Within DFT-HSE06, SrZn3Ga (I4mm) is found to have a computed bandgap of 0.00 eV.